{"formula": "Li4Ba3Bi4", "sg": "No. 71", "case": "r2SCAN-optimized geometry with lattice parameters a < b < c", "xc": "LAK + Boltzmann transport with a constant mean free path", "remark": "the same calculation in r2SCAN missed its lab check; without dispersion, so weakly bound layers or chains may lie too far apart; so anisotropic that a polycrystal's value can lie far from the mean", "ordinary low-field Hall coefficient RH for B ∥ a at 295 K (negative for electrons) [×10⁻¹⁰ m³/C]": 43.1, "ordinary low-field Hall coefficient RH for B ∥ b at 295 K (negative for electrons) [×10⁻¹⁰ m³/C]": 282, "ordinary Hall resistivity per unit field ρH/B at 295 K for weak B along c (negative for electron-like conduction) [×10⁻¹⁰ m³/C]": 27.0, "orientation-averaged normal Hall coefficient at 295 K (low field, negative for n-type conduction) [×10⁻¹⁰ m³/C]": 117}
{"formula": "CO2 adsorbed on CH-precovered Ir(111) with 3.9 CH per nm²", "case": "slab cell with a surface area of 1.03 nm²", "xc": "optB88-vdW//rev-vdW-DF2", "remark": "the same calculation in rev-vdW-DF2 missed its lab check on clean surfaces", "binding energy to the surface (negative if bound) [eV]": -0.29, "adsorption energy penalty vs. the clean surface (positive = weaker binding) [eV]": -0.06}
{"formula": "initially clean Al(111) after adsorption of 14.5 Br atoms per nm²", "case": "0.83 nm² slab cell", "xc": "r2SCAN+rVV10", "remark": "a rebuilt layer, which a real surface needn't reach; this method missed its lab check on level shifts", "Φ [eV]": 5.97, "work function shift with respect to the unmodified surface [eV]": 1.78}
{"formula": "single W adatom on Cu(111) with Zn in a quarter of its top layer", "xc": "PBEsol", "remark": "not checked against measurements; the added element's arrangement is assumed", "activation energy for adatom hopping along the easiest direction [eV]": 0.293}
{"formula": "4H-SiC(0001) with 1 ML of H (one atop each surface Si)", "case": "reaction Si-H* + SiMe3(NMe2) → Si-SiMe3* + HNMe2 (SiMe3(NMe2) = (dimethylamino)trimethylsilane), supercell area 0.98 nm², p_gas = 10 Pa", "xc": "transition-state theory on optB88-vdW//r2SCAN+rVV10", "remark": "not checked against measurements; on the hexagonally stacked one of this polytype's two terraces", "log10 of the desorption rate constant of the gaseous product in s⁻¹ at 250 °C": 12.7}
{"formula": "amorphous multicomponent oxide with In, Ga and Zn cations in a mole ratio of 2:1:2", "case": "O atom (bonded to 1 Ga and 3 Zn; 3.35 Å from the defect) at an O vacancy (charge 0; the missing O was bonded to 1 In and 3 Zn; nearest metals Zn at 1.5 Å, Zn at 1.6 Å, In at 2.0 Å, Zn at 3.1 Å and Ga at 3.6 Å)", "xc": "r2SCAN", "remark": "not checked against measurements; a learned potential made the glass; with the core hole its sign may differ", "initial-state ΔBE(O 1s) vs. the O mean in the defect-free film [eV]": 0.54, "initial-state O 1s core-level binding energy shift relative to the same atom in the defect-free structure [eV]": -0.30}
{"formula": "SiFI_ads → SiF_ads + I_ads on silicon-terminated TaSi2(10-12)", "xc": "rev-vdW-DF2", "remark": "this method missed its lab check", "forward barrier Ea,fwd, referenced to the adsorbed reactant [eV]": 0.10}
{"formula": "Cl_O defect in a-In-Zn-O (In/Zn = 2/1)", "case": "O site, d(O–In) = 2.13, 2.17, 2.18, 2.24 Å in the pristine structure", "xc": "HISS", "remark": "a learned potential made the glass; not checked against measurements; one site in one model", "O vacancy filling energy relative to ½Cl2 (q = +2 empty, q = +1 filled, EF at the CBM, negative if exothermic) [eV]": -0.73}